{"formula": "CrPd4Cu3", "sg": "P4/mmm", "xc": "DFT-r2SCAN", "nearest neighbours (Pd–Cu) [Å]": 2.59, "nearest neighbours (Cr–Pd) [Å]": 2.62}
{"formula": "Ag3WBr2Cl6", "sg": "C2/m", "xc": "r2SCAN+U+rVV10", "nearest neighbours (W–Cl) [Å]": 2.37, "nearest neighbours (Ag–Br) [Å]": 2.63}
{"formula": "U3Rh3Sb4", "sg": "I-43d", "xc": "DFT-r2SCAN", "nearest neighbours (Rh–Sb) [Å]": 2.70, "nearest neighbours (U–Rh) [Å]": 2.96}
{"formula": "K2HgSiTe4", "sg": "I-42m", "xc": "r2SCAN+rVV10", "nearest neighbours (Si–Te) [Å]": 2.55, "nearest neighbours (Hg–Te) [Å]": 2.87, "nearest neighbours (K–Te) [Å]": 3.52}
{"formula": "Sc3Mg2Pd4", "sg": "P-3m1", "xc": "DFT-r2SCAN", "nearest neighbours (Sc–Pd) [Å]": 2.70, "nearest neighbours (Mg–Pd) [Å]": 2.74}
{"formula": "Mg14NiSn", "sg": "P-6m2", "xc": "DFT-r2SCAN", "nearest neighbours (Mg–Ni) [Å]": 2.94, "nearest neighbours (Mg–Mg) [Å]": 2.99, "nearest neighbours (Mg–Sn) [Å]": 3.12}
{"formula": "AgAu2Zn", "sg": "Immm", "xc": "DFT-r2SCAN", "nearest neighbours (Au–Zn) [Å]": 2.66, "nearest neighbours (Ag–Zn) [Å]": 2.83}
{"formula": "CsLuSe2", "sg": "P6_3/mmc", "xc": "r2SCAN+rVV10", "nearest neighbours (Lu–Se) [Å]": 2.83, "nearest neighbours (Cs–Se) [Å]": 3.54}
{"formula": "Sr2CaCu", "sg": "Cmcm", "xc": "DFT-r2SCAN", "nearest neighbours (Ca–Cu) [Å]": 2.96, "nearest neighbours (Sr–Cu) [Å]": 3.24}
{"formula": "SrHfF6", "sg": "Cmme", "xc": "DFT-r2SCAN", "nearest neighbours (Hf–F) [Å]": 2.02, "nearest neighbours (Sr–F) [Å]": 2.47}
{"formula": "BaCa3Se4", "sg": "P4/mmm", "xc": "r2SCAN+rVV10", "nearest neighbours (Ca–Se) [Å]": 2.89, "nearest neighbours (Ba–Se) [Å]": 3.08}
{"formula": "Sc2RuAg", "sg": "Fm-3m", "xc": "DFT-r2SCAN", "nearest neighbours (Sc–Ag) [Å]": 2.85, "nearest neighbours (Sc–Ru) [Å]": 2.85}